{"formula": "SiH2INH2 + NH3 → SiH2(NH2)2 + HI TS (protolysis, gas phase)", "case": "step 2 of 2 along the singlet reaction coordinate", "xc": "ωB97X-D3(BJ)", "H-I bond distance (bond that forms during the reaction) [angstrom]": 1.73, "MBO of the H–I bond that forms in the reaction": 0.79}